Simulation summary

PBEsol on rescaled r²SCAN geometries run on TiSi2 (Cmcm), He migration by the interstitial mechanism (remark: not checked against measurements; the barrier within one plane is at rougher settings; reaching this path from the most stable site may cost more) finished: diffusion barrier in the (010) plane without zero-point correction = 1.13 eV, energy barrier to diffusion parallel to the (010) plane with zero-point vibrational energy from r2SCAN = 1.09 eV